scandium zirconium nitride (ScZr3N) (Pm-3m), dilute limit of Cu doping by r2SCAN → dissolution energy of copper 0.04 eV, enthalpy of solution of Cu at saturation 0.57 eV, ΔV per Cu atom -9.0 Å3, change in heat of solution ΔH_sol on going from the elemental reference to saturation 0.53 eV